DFT results

Within HSE06 ΔSCF on r2SCAN+rVV10 geometries, a Cl atom (bonded to Ta, and to Al of the surface; Cl-Ta 2.62 Å, Cl-surface Al 2.19 Å) of intact adsorbed TaCl5 on F-terminated amorphous Al$_{2}$O$_{3}$ (7.2 F nm⁻²) (adsorbed at an areal density of 0.90/nm²) (remark: its lab check passed, but had no case like this; one small patch, and a learned potential made the glass; the surface is metastable, as it has a lower form; a bond of the surface opens) is found to have a Cl 2p3/2 binding energy (referenced to the vacuum level of the adsorbate-free surface, calibrated to one measured line) of 206.10 eV.